Calculated properties

compound  space group  system  theory  remark  calculated band gap [eV]  experiment
TaAu4(110)  I4/mmm  4.1 Å film  hybrid DFT (HSE06)  -  0.0  -
FeCo3Pt  P21/m  -  EV93  -  0.0  -
BaSrIn2P2  Imma  -  SCAN+rVV10  -  0.0  -
Pd4Al(001)  P213  6.6 Å film  HISS  -  0.0  -
BaCa2Ni3Sn3Ge6  Fmm2  -  DFT (r2SCAN)  -  0.0  -
KLiS(11-20)  P63/mmc  10.4 Å film  hybrid DFT (HSE06)  -  3.3  -
Ba2CuO3(100)  Immm  5.6 Å film  hybrid DFT (HSE06)  -  0.0  -
NiAs-type CoSb  P63/mmc  (11-20) surface, 3.8 Å film  hybrid DFT (HSE06)  -  0.0  -
MoPt3Ni3(0001)  P63/m  6.4 Å film  hybrid DFT (HSE06)  -  0.0  -
BaCuAs  P213  -  HSEsol  -  1.4  -
MnPt3  P63/mmc  (0001) surface, 6.8 Å film  hybrid DFT (HSE06)  -  0.0  -
Ag2Cu3  R-3m  -  DFT (PBEsol)  -  0.0  -
Fe5As  Cmmm  -  hybrid DFT (HSE06)  -  0.0  -
GaSiO3  P-31m  (11-20) surface, 4.7 Å film  TASK  doubtful: the cells may differ in a second way, such as a distortion that only some of them made, so their differences needn't come from the stated change  4.9  -
Ta3Al2(100)  P4/mbm  13.8 Å film  HISS+SOC  -  0.0  -
Hf5ZrFeAs2  Amm2  -  PBEsol+DMFT  -  0.0  -
MoO2(311)  Fm-3m  8.9 Å film  r2SCAN+D3(BJ)-ATM  -  0.8  -
Ti2ZrMoSe3S5  Cm  -  r2SCAN+rVV10  -  0.0  -
VAsTe  Immm  -  hybrid DFT (HSE06)  -  0.0  -
Cs2AgCuBr5Cl  I4mm  -  DFT (PBEsol)  -  0.0  -
ZrTiGe(001)  I4/mmm  14.8 Å film  hybrid DFT (HSE06)  -  0.0  -
Na2InGaSe4  I-4  -  hybrid DFT (HSE06)  -  2.6  -
PdCu3(100)  I4/mmm  7.4 Å film  r2SCAN+SOC  -  0.0  bulk PdCu3 (Fm-3m): band gap = 0 eV (a metal, no gap)
TiMoC  R3m  (11-20) surface, 4.5 Å film  hybrid DFT (HSE06)  -  0.0  -